First-principles data

| compound | symmetry | functional | result |
|---|---|---|---|
| Pd2ZnIn4 | #166 | r2SCAN | width of the photon-energy range with hyperbolic dispersion 0.00 eV; mean imaginary dielectric constant ε₂ due to interband transitions at wavelengths of 800 to 2500 nm 37 |
| Ti4Mo2C3Sb3 | #15 | r2SCAN | plasma frequency 2.76 eV; rms electron group velocity at EF 3.08 ×10⁵ m/s; ρ·λ 21.6 ×10⁻¹⁶ Ω m²; minimum unscreened plasma frequency 2.57 eV; plasma frequency along the direction where it is highest 3.06 eV; electrical resistivity times electron mean free path (ρ·λ) for transport along the best axis 18.6 ×10⁻¹⁶ Ω m² |
| BaY3(BO3)4 | R32 | r2SCAN | number of 2p electrons per oxygen atom in filled states 4.9; normalized first moment of the occupied O 2p projected density of states about EF -2.52 eV |
| RbK4Ag3F12 | #204 | r2SCAN | calculated electronic band gap 0.0 eV |